Q: What does r2SCAN+rVV10 give for antipolar o-HfO2 (Pbca) (lattice-matched to the polar phase's (101) plane under -3% biaxial strain, in its own preferred orientation by energy)?
A: The mean Bader charge on Hf atoms is 2.72 e and the mean Bader charge on O atoms is -1.36 e.